## (010)-oriented TiPdSi2 surface [P2_1/m, No. 11], 3.5 Å thick layer
DFT (PBE) results
density of states within about 0.2 eV of the Fermi level: 0.740 states/eV per atom

## rock-salt SnTe [Fm-3m, No. 225]
DFT (PBE) results
bulk modulus: 41 GPa
expt.: bulk modulus = 42 GPa (rock-salt)